First-principles data

LaY<sub>2</sub>Cu<sub>3</sub>O<sub>6</sub> (No. 12) by M06-SX (remark: doubtful: it includes the strain energy of another functional's geometry) => formation energy referenced to the R-3m phases of YCuO<sub>2</sub> and LaCuO<sub>2</sub> 9.552 meV/atom